Computed values

r2SCAN meta-GGA gives the neutral La_{i} defect in La6Al2O [No. 225] (calculated in a cell of 36 atoms) a mean density of states in a window of roughly ±0.4 eV centred on E_F of 0.959 states/eV per atom. MS2 predicts that a neutral Mn-on-Pd antisite in SrPdMnGe2 [I-4m2] (25-atom cell) has a mean density of states in a window of roughly ±0.4 eV centred on E_F of 0.451 states/eV per atom and a max. atomic spin moment m_s of 3.754 Bohr magnetons. DFT (PBEsol) gives the Ba_{Na} defect in NaLaOsH6 [No. 216] (1-in-8 replacement) a substitution energy of 0.73 eV. BEEF-vdW predicts that TaNbCr3Co [No. 10] has a theoretical bandgap energy of 0.00 eV. r2SCAN meta-GGA predicts that the In_{Ge} defect (5-fold site) in LaCoGe3 [No. 107] (1-in-15 replacement) has a substitution energy of 0.67 eV. HSE06 hybrid DFT gives Au substituting for Pt (site 1 of 4) in CoPt4Ni3Si8 [Pm] (1 in 8) (remark: doubtful: it includes the strain energy of another functional's geometry) a substitution energy of 2.21 eV. B3LYP predicts that Re substituting for Os in Y4OsBr4 [C2/c] (1 in 4) (remark: doubtful) has a theoretical width of the largest electronic gap close to E_F of 0.975 eV and a net spin magnetisation per cell of 1 Bohr magnetons. LMBJ predicts that the Bi_{Te} defect in Mg2Cd2Se3Te [No. 160] (1-in-4 replacement) (remark: doubtful: the moment doesn't fit the electron count, so bands are partly filled on this k-mesh) has a net spin magnetisation per cell of 0.778 Bohr magnetons and a max. atomic spin moment m_s of 0.260 Bohr magnetons. r2SCAN+D3(BJ)-ATM gives the (010) face of In5AsSb4 [No. 8] (4.6 Å thick film) an IP of 5.07 eV. DFT (PBEsol) predicts that the Fe_{Ni} defect in ZrNi2In5 [No. 12] (1-in-8 replacement) has a substitution energy of 1.01 eV. MACE-MPA-0 (machine-learned potential) predicts that the (100) surface of CaRuNiSi2 [I-4m2] (5.9 Å film) has a specific surface energy of 1.49 J/m2. HSE06 hybrid DFT predicts that the neutral Hg_{i} defect in CdHg3Zn2Te6 [No. 6] (calculated in a cell of 24 atoms) (remark: doubtful: the run may have ended in a false, metastable or unconverged electronic or spin state) has a theoretical energy gap between occupied and unoccupied states of 0.000 eV.